We ran DFT-r2SCAN on Mg2BaGe2O7 in Cmcm, no. 63 and found that its mean linear thermal expansion at 300 K in the full quasi-harmonic approximation by r2SCAN is 0.6 10⁻⁶/K, its share of the positive part of the expansion at 300 K that modes with a negative Grüneisen parameter cancel, by r2SCAN is 76 % and its thermal expansion along the least expanding axis at 300 K by r2SCAN is -22.7 10⁻⁶/K.
When BiAgS2 in R-3m, no. 166 is calculated with r2SCAN, of the electrons alone, the refractive index is 3.826 and the birefringence is 0.472.